DFT results

r2SCAN meta-GGA predicts that CoMg4 (space group C2/c, #15) has a near-Fermi-level density of states (DOS, window half-width ≈ 0.4 eV) of 0.407 states/eV per atom, a spin polarization near the Fermi level of -18.84 % and a maximum spin magnetic moment on a single atom of 1.553 Bohr magnetons. HSE06 hybrid DFT predicts that a neutral Se monovacancy in ScYSe2 (space group P-3m1, #164) (36-site supercell) has a near-Fermi-level density of states (DOS, window half-width ≈ 0.4 eV) of 0.489 states/eV per atom. HSE06 hybrid DFT gives Sb substituting for Sn (site 1 of 4) in Sn2Si3 (space group Cm, #8) (1 of 12 replaced) a near-Fermi-level density of states (DOS, window half-width ≈ 0.4 eV) of 0.173 states/eV per atom. optPBE-vdW gives a neutral Ni vacancy (site 3 of 3) in CoPt6Ni5 (space group P4/mmm) (48-atom cell) a near-Fermi-level density of states (DOS, window half-width ≈ 0.4 eV) of 1.483 states/eV per atom, a spin polarization near the Fermi level of -38.82 %, a total spin magnetic moment of the cell of 28.81 Bohr magnetons and a maximum spin magnetic moment on a single atom of 1.941 Bohr magnetons. DFT (PBEsol) predicts that Mg3Ge2 (space group P43212, #96) has a near-Fermi-level density of states (DOS, window half-width ≈ 0.4 eV) of 0.325 states/eV per atom. DFT (PBEsol) gives In substituting for Al (10-fold site) in Al3Zr2 (space group Fdd2, #43) (1 of 18 replaced) a near-Fermi-level density of states (DOS, window half-width ≈ 0.4 eV) of 0.585 states/eV per atom. DFT (PBEsol) gives CoRu5Nb2Ta2 (space group Cm, #8) a near-Fermi-level density of states (DOS, window half-width ≈ 0.4 eV) of 0.629 states/eV per atom and an alloy formation enthalpy from the C2/m parent compounds Nb4Ru5Co and Ta4Ru5Co of 0.253 meV atom⁻¹. r2SCAN meta-GGA gives a neutral Ti-on-vanadium antisite in a sheet of V2TiSe6 (27-site supercell) a near-Fermi-level density of states (DOS, window half-width ≈ 0.4 eV) of 0.337 states/eV per atom, a spin polarization near the Fermi level of 62.97 % and a maximum spin magnetic moment on a single atom of 1.474 Bohr magnetons. DFT (PBEsol) gives Li substituting for Cu in CuPt7 (space group Fm-3m, #225) (1 of 4 replaced) a near-Fermi-level density of states (DOS, window half-width ≈ 0.4 eV) of 1.106 states/eV per atom. HSE06 hybrid DFT predicts that Ga2Pd3Hf (space group P-3m1, #164) has a near-Fermi-level density of states (DOS, window half-width ≈ 0.4 eV) of 0.345 states/eV per atom. r2SCAN meta-GGA gives full-Heusler Ga2RhLi a near-Fermi-level density of states (DOS, window half-width ≈ 0.4 eV) of 0.360 states/eV per atom. r2SCAN meta-GGA predicts that As substituting for Si in WSi (space group P4/nmm, #129) (1 of 16 replaced) has a near-Fermi-level density of states (DOS, window half-width ≈ 0.4 eV) of 0.278 states/eV per atom. r2SCAN meta-GGA predicts that Pb substituting for Al in Al2CuRh (space group Fm-3m, #225) (1 of 16 replaced) has a near-Fermi-level density of states (DOS, window half-width ≈ 0.4 eV) of 0.356 states/eV per atom. N12 predicts that CoSc2As (space group Amm2, #38) has a near-Fermi-level density of states (DOS, window half-width ≈ 0.4 eV) of 0.748 states/eV per atom. DFT-LDA predicts that Ta12Y6ON23 (space group Cm, #8) has a near-Fermi-level density of states (DOS, window half-width ≈ 0.4 eV) of 0.186 states/eV per atom. r2SCAN+rVV10 predicts that a neutral Te self-interstitial in Sn3Te4 (space group R-3m, #166) (28-site supercell) has a near-Fermi-level density of states (DOS, window half-width ≈ 0.4 eV) of 0.419 states/eV per atom.